First-principles data

[MS-PBEl] Sn2VSe5S (space group Cm, #8): density of states within about 0.2 eV of the Fermi energy = 0.152 states/eV per atom, spin polarisation of the electronic states near the Fermi level = 72.18 %, highest spin magnetic moment among all atomic sites = 1.316 μB
[SCAN] Fe2AlS2 (space group I4/mmm, #139): density of states within about 0.2 eV of the Fermi energy = 0.302 states/eV per atom
[GGA-PBEsol] WSi (space group P213): density of states within about 0.2 eV of the Fermi energy = 0.579 states/eV per atom, arithmetic mean of the Voigt and Reuss shear moduli = 135.5 GPa, E_Hill = 344.6 GPa, C11 = 429.5 GPa, C12 = 162.2 GPa, C44 = 136.8 GPa
[GGA-PBEsol] Fr2PdF5 (space group P4/mmm, #123), (001) in-plane biaxial strain of +1%, no out-of-plane cell relaxation: density of states within about 0.2 eV of the Fermi energy = 0.070 states/eV per atom, strain energy per atom = -0.013 meV per atom, mean in-plane stress σ∥ (positive = tensile) = 0.408 GPa
[GGA-PBEsol] RuNi3Ge2Si2 (space group Amm2, #38), under uniaxial strain of -1% in the [010] direction: density of states within about 0.2 eV of the Fermi energy = 0.212 states/eV per atom, strain energy per atom = 0.317 meV per atom, σ_uniaxial (tensile > 0) = -0.517 GPa
[GGA-PBEsol] CaTiS3 (space group Pm-3m): density of states within about 0.2 eV of the Fermi energy = 0.305 states/eV per atom, arithmetic mean of the Voigt and Reuss shear moduli = 29.82 GPa, E_Hill = 79.90 GPa, C11 = 135.6 GPa, C12 = 56.77 GPa, C44 = 24.72 GPa
[HSE06] Y3Ru2Zn4 (space group C2/m, #12), (001)-plane biaxial strain: +3%: density of states within about 0.2 eV of the Fermi energy = 0.483 states/eV per atom, strain energy per atom = 11.43 meV per atom, mean in-plane stress σ∥ (positive = tensile) = 3.063 GPa
[vdW-DF-C09] Pt3Ni (space group P4/mmm, #123), under uniaxial strain of +0.8% in the [001] direction: density of states within about 0.2 eV of the Fermi energy = 1.628 states/eV per atom, mean Fermi velocity ⟨vF⟩ = 3.132 10⁵ m/s, spin polarisation of the electronic states near the Fermi level = -20.65 %, highest spin magnetic moment among all atomic sites = 0.664 μB
[LDA] Ta3CoNi2Si3 (space group P3m1, #156) (remark: doubtful: the average over energy may be far from the value at the Fermi level itself, and can even change the other way): density of states within about 0.2 eV of the Fermi energy = 0.513 states/eV per atom
[HSE06] Zr2Au4Ga3 (space group C2/m): density of states within about 0.2 eV of the Fermi energy = 0.289 states/eV per atom
[GGA-PBEsol] Hf3SiO (space group Cmcm, #63), lattice parameters set to Ti3SiO values: density of states within about 0.2 eV of the Fermi energy = 0.256 states/eV per atom
[r²SCAN] FeMg6Ge2 (space group P-62m, #189), (11-20)-plane biaxial strain: -4.5%: density of states within about 0.2 eV of the Fermi energy = 0.351 states/eV per atom, spin polarisation of the electronic states near the Fermi level = -13.21 %, highest spin magnetic moment among all atomic sites = 2.647 μB, mean in-plane stress σ∥ (positive = tensile) = -6.773 GPa
[GGA-PBEsol] FePd2Co2Pt4 (space group Cm, #8), lattice parameters set to FeCu2Co2Pt4 values: density of states within about 0.2 eV of the Fermi energy = 0.949 states/eV per atom, spin polarisation of the electronic states near the Fermi level = -31.51 %, highest spin magnetic moment among all atomic sites = 2.948 μB
[GGA-PBEsol] K2CoF6 (space group Fm-3m, #225): density of states within about 0.2 eV of the Fermi energy = 0.869 states/eV per atom, spin polarisation of the electronic states near the Fermi level = -100 %, highest spin magnetic moment among all atomic sites = 0.802 μB
[r2SCAN+rVV10] NiRhCu3 (space group Imm2, #44), lattice parameters set to CoNiCu3 values: density of states within about 0.2 eV of the Fermi energy = 0.862 states/eV per atom
[optPBE-vdW] ordered NiMoSi1.5Ge0.5 (space group P4mm, #99): density of states within about 0.2 eV of the Fermi energy = 0.759 states/eV per atom
[LDA] Cr3Co (space group Pm-3n, #223), under uniaxial strain of +0.8% in the [001] direction: density of states within about 0.2 eV of the Fermi energy = 1.649 states/eV per atom, spin polarisation of the electronic states near the Fermi level = -3.44 %, highest spin magnetic moment among all atomic sites = 0.350 μB
[GGA-PBEsol] TaCr7 (space group I4/mmm, #139), under 6 GPa pressure: density of states within about 0.2 eV of the Fermi energy = 0.620 states/eV per atom, arithmetic mean of the Voigt and Reuss shear moduli = 119.8 GPa, E_Hill = 315.7 GPa, C11 = 436.7 GPa, C12 = 256.4 GPa, C13 = 176.2 GPa
[TM] Ga4Se3S2 (space group C2/m, #12): density of states within about 0.2 eV of the Fermi energy = 0.198 states/eV per atom
[GGA-PBEsol] La6GePb2 (space group Amm2), on the lattice of La6GeSb2: density of states within about 0.2 eV of the Fermi energy = 0.908 states/eV per atom
[GGA-PBEsol] W3Co3Al2 (space group R32, #155): density of states within about 0.2 eV of the Fermi energy = 0.834 states/eV per atom
[vdW-DF-cx] FePt2Pd (space group Pmmm), on the lattice of FePt2Ni: density of states within about 0.2 eV of the Fermi energy = 0.971 states/eV per atom, mean Fermi velocity ⟨vF⟩ = 3.655 10⁵ m/s, spin polarisation of the electronic states near the Fermi level = 6.47 %, highest spin magnetic moment among all atomic sites = 2.939 μB
[TASK] HfSnTeS3, 2D sheet: density of states within about 0.2 eV of the Fermi energy = 0.156 states/eV per atom
[OFR2] IrGeTe4 (space group P2/m), on the lattice of IrSnTe4: density of states within about 0.2 eV of the Fermi energy = 0.432 states/eV per atom
[r2SCAN-L] W3Si2 (space group P4/mbm, #127): density of states within about 0.2 eV of the Fermi energy = 0.490 states/eV per atom
[LDA (VWN)] ordered Sr0.5Ca0.5RuO3 (space group P4/mmm, #123): density of states within about 0.2 eV of the Fermi energy = 0.700 states/eV per atom, spin polarisation of the electronic states near the Fermi level = 12.82 %, highest spin magnetic moment among all atomic sites = 0.806 μB
[HSE06] NbRh (space group Cmmm, #65): density of states within about 0.2 eV of the Fermi energy = 0.647 states/eV per atom, mean Fermi velocity ⟨vF⟩ = 5.342 10⁵ m/s
[HSE06] Ni5CuIn2 (space group R-3m, #166): density of states within about 0.2 eV of the Fermi energy = 0.441 states/eV per atom
[GGA-PBEsol] anti-CdI2-type Ti2O (space group P-3m1), -3% uniaxial strain along [1-100]: density of states within about 0.2 eV of the Fermi energy = 0.368 states/eV per atom, mean Fermi velocity ⟨vF⟩ = 3.695 10⁵ m/s, strain energy per atom = 9.716 meV per atom, σ_uniaxial (tensile > 0) = -8.504 GPa
[r²SCAN] GaB3N3As (space group P3m1, #156): density of states within about 0.2 eV of the Fermi energy = 0.064 states/eV per atom, arithmetic mean of the Voigt and Reuss shear moduli = 106.4 GPa, E_Hill = 274.6 GPa, C11 = 331.6 GPa, C12 = 184.4 GPa, C13 = 86.72 GPa
[rMS-RPBEl] β-dichromium nitride, under uniaxial strain of -1.6% in the [0001] direction: density of states within about 0.2 eV of the Fermi energy = 0.986 states/eV per atom, strain energy per atom = 1.248 meV per atom, σ_uniaxial (tensile > 0) = -3.378 GPa
[HSEsol] Sc4RuCu2Zn (space group R-3m, #166), lattice parameters set to Sc4RuPd2Zn values: density of states within about 0.2 eV of the Fermi energy = 0.511 states/eV per atom